Simulation summary

pristine TiN(100), band of the N-Hf stretch of Hf bonded to three Cl and N (mixed with the Ti-N stretch of N bonded to Hf and five Ti; one mode per cell) at the reacting site after the step HfCl4 → HfCl3* + Cl*, supercell cross-section 1.2 nm² / PBEsol (remark: such values missed their lab check in r2SCAN+rVV10; the product may have lower forms) / harmonic frequency: 600 cm-1
a-GaZnO (Ga:Zn = 1:5), Zn atom (bonded to 4 O at 1.88 to 2.10 Å) (the lower in coupling of 2 such), sample 5, generated by quenching, no defect introduced / LAK on r2SCAN geometries (remark: such values missed their lab check; a learned potential made the glass) / ⁶⁷Zn C_Q: -33.1 MHz
zinc-blende GaAs (space group F-43m), N on As's site next to interstitial H, net spin 1 μB at charge 0 and 0 μB at charge -1, in a metastable form at charge -1 / DD-r2SCAN + one-dimensional multiphonon theory with HSE06 coupling (remark: one charge would lose its carrier to a band; such values missed their lab check badly, and real capture can be far faster) / direct multiphonon electron capture cross-section at 300 K, charge state 0: 1.8e-15 cm²
SiBr$_{2}$CH$_{3}$* → CH$_{3}$* + SiBr$_{2}$* on the Si-terminated (10-11) surface of hexagonal MoSi$_{2}$ / r2SCAN+rVV10//rev-vdW-DF2 (remark: the same calculation in rev-vdW-DF2 missed its lab check; only an estimate, as no saddle converged) / energy barrier for the surface reaction from the adsorbed initial state: 0.66 eV